AuGaSe2 (P42/m), +1% biaxial strain in the (110) plane by r2SCAN => frequency of the lowest Γ-point optical mode (negative values denote imaginary frequencies) 43.48 1/cm